Simulation summary

crystal	case	functional	remark	log10 of the uptake selectivity for W(110) over Si3N4 (ratio of rates) at 250 °C	log10 of the uptake selectivity for W(110) over Si3N4 (ratio of rates) at 400 °C	log10 of the uptake selectivity for W(110) over Si3N4 (ratio of rates) at 550 °C
bare W(110) surface versus an amorphous Si3N4 surface with 4.3 NH2 per nm² and 4.3 NH per nm²	initial uptake of MoCl5 after the inhibitor tris(dimethylamino)(methyl)silane (100 Pa; a full layer wherever it stays), gas-phase precursor at a pressure of 10 Pa	transition-state theory on optB88-vdW//r²SCAN+rVV10 (no better than guessing on published processes)	r2SCAN+rVV10 missed its lab check on sticking probabilities; first steps on ideal surfaces, not a film's selectivity; one patch of a glass that a learned potential made; the slab has a lower form; this approach missed its lab check on selectivity; uptake on Si3N4 may be too high; uptake on W(110) may be too high	0.0	0.0	0.4